## a-HfO$_2$ with 6.7 surface OH sites per nm², band of the antisymmetric Hf-O stretch of OH bonded to two Hf (mixed with the bend of OH bonded to two Hf; the higher in wavenumber of 2 such; one mode per cell) at the reacting site before the step O-HfCl3* + H2O → O-HfCl2(OH)* + HCl (earlier: HfCl4 binds at O-H and loses Cl as HCl), cell area 1.2 nm²
rev-vdW-DF2 results
remark: one small patch, and a learned potential made the glass
average bond length for the stretching mode: 2.093 angstrom

## a-InGaZnO$_4$ with 6.9 surface OH sites per nm², band of the O-H stretch of hydrogen-bonded OH bonded to Ga (one mode per cell) at the reacting site after the step O-SnMe3* + H2O → O-SnMe2(OH)* + CH4 (earlier: SnMe4 binds at O-H and loses Me as CH4), cell area 1.2 nm²
rev-vdW-DF2 results
remark: one small patch, and a learned potential made the glass; the product may have lower forms
average bond length for the stretching mode: 0.992 angstrom

## Si(100)-(2×1) with the dangling bond of each dimer atom saturated by H, band of the C-C stretch of CH bonded to two C (mixed with the bend of CH bonded to two C; the highest in wavenumber of 4 such; 2 modes per cell) at the reacting site after the step Si-H* + SiPh(OMe)3 → Si-SiPh(OMe)2* + MeOH, cell area 1.2 nm²
GGA-PBEsol results
remark: the product may have lower forms
average bond length for the stretching mode: 1.396 angstrom

## fully dehydroxylated α-quartz SiO$_2$(0001) (siloxane-terminated), band of the antisymmetric Hf-N stretch of N bonded to two C and Hf (mixed with the rock of CH3 bonded to C; 2 modes per cell) at the reacting site after the step Hf(NEtMe)4 → Hf(NEtMe)3* + NEtMe*, cell area 1.4 nm²
r²SCAN+rVV10 results
remark: the product may have lower forms
average bond length for the stretching mode: 2.044 angstrom
longitudinal Cartesian force constant between the bonded atoms: 17.6 eV/Å²
relative contribution of the named vibration to the band: 31 %

## hydroxylated monoclinic ZrO2(001), with 7.5 bridging OH per nm², band of the Si-O stretch of O bonded to Si and two Zr (mixed with the skeletal bend at Si bonded to three C and O; one mode per cell) at the reacting site after the step O-H* + SiMe3(NMe2) → O-SiMe3* + HNMe2, 1.1 nm² cell
rev-vdW-DF2 results
remark: the product may have lower forms
average bond length for the stretching mode: 1.681 angstrom

## hydroxylated α-Al2O3(0001), with 15.3 bridging OH per nm², band of the O-H stretch of weakly hydrogen-bonded OH bonded to two Al (the higher in wavenumber of 2 such; 2 modes per cell) at the reacting site after the step Ru(chd)(CO)3 → Ru(chd)(CO)2* + CO (chd = 1,3-cyclohexadiene), 1.4 nm² cell
GGA-PBEsol results
remark: the product may have lower forms
average bond length for the stretching mode: 0.970 angstrom

## NH$_2$/NH-terminated β-Si$_3$N$_4$(0001) (6.0 NH$_2$ nm⁻², 6.0 NH nm⁻²), band of the antisymmetric Si-N stretch of NH bonded to two Si (one mode per cell) at the reacting site after the step N-H* + Hf(NMe2)4 → N-Hf(NMe2)3* + HNMe2, cell area 1.5 nm²
GGA-PBEsol results
remark: the product may have lower forms
average bond length for the stretching mode: 1.714 angstrom

## Ir(111), with a quarter layer of O in fcc hollows (2×2), band of the Ru-O stretch of O bonded to two Ir and Ru (one mode per cell) at the reacting site after the step RuCp2 → Ru(C5H5)* + C5H5*, 1.0 nm² cell
r²SCAN+rVV10 results
remark: the product may have lower forms
average bond length for the stretching mode: 1.983 angstrom
longitudinal Cartesian force constant between the bonded atoms: 8.1 eV/Å²

## bare W(110), band of the C-O stretch of O bonded to C and W (one mode per cell) at the reacting site after the step Mo(CO)6 → Mo(CO)5* + CO*, 1.1 nm² cell
r²SCAN+rVV10 results
remark: the product may have lower forms
average bond length for the stretching mode: 1.305 angstrom
longitudinal Cartesian force constant between the bonded atoms: 31.7 eV/Å²

## Ge(110) slab with H atoms on the remaining surface sites, band of the Ge-H stretch of GeH bonded to three Ge (2 modes per cell) beside the reacting site before the step BH3(g) → BH2* + H* (at two bonded surface atoms (bare Ge and bare Ge)), cell area 1.4 nm²
rev-vdW-DF2 results
average bond length for the stretching mode: 1.563 angstrom

## bare Mo(110), band of the C-O stretch of O bonded to C and two Mo (the higher in wavenumber of 2 such; one mode per cell) at the reacting site after the step W(CO)6 → W(CO)5* + CO*, 1.1 nm² cell
rev-vdW-DF2 results
remark: the product may have lower forms
average bond length for the stretching mode: 1.277 angstrom

## uncovered (0001) face of ruthenium, band of the antisymmetric W-F stretch of F bonded to Ru and W (the lower in wavenumber of 2 such; one mode per cell) at the reacting site before the step WF5* → WF4* + F* (earlier: WF6 dissociates at its bond to F), cell area 1.0 nm²
r²SCAN+rVV10 results
average bond length for the stretching mode: 2.016 angstrom
longitudinal Cartesian force constant between the bonded atoms: 8.3 eV/Å²

## La$_2$O$_3$(0001) (hexagonal, hydroxylated, 10.0 OH/nm²), band of the O-H stretch of weakly hydrogen-bonded OH bonded to three La (the higher in wavenumber of 2 such; 2 modes per cell) at the reacting site before the step O-H* + HfCl4 → O-HfCl3* + HCl, cell area 1.2 nm²
GGA-PBEsol results
remark: one of several forms of this termination
average bond length for the stretching mode: 0.979 angstrom